Calculated properties

interstitial B at the (112)[1-10] symmetric tilt grain boundary in C11b MoSi2, one solute atom per 0.82 nm² / DFT (PBEsol) (remark: not checked against measurements) / lowest segregation energy relative to an interstitial site in bulk MoSi2 (negative = favored) -1.48 eV